- cubic LiZnP(110) on an orthorhombic SiSe2(010) substrate: r²SCAN+rVV10 W_sep 0.240 J/m², d_min (film–substrate) 2.85 Å, interfacial dipole 0.159 eV